Simulation summary

A-type lanthana, pair made of interstitial O and a Hf-on-La substitution, charge +2, spin 1/2, about C1 symmetry, nucleus: La with 8 O at 2.34 to 3.03 Å, 2.77 Å from the atom with the most spin by r2SCAN on HSE06 geometries (remark: the isotropic part lacks core polarization) -> ¹³⁹La Fermi contact hyperfine coupling -15.8 MHz, anisotropic HF constant b of ¹³⁹La (defined by A∥ = a + 2b) -1.15 MHz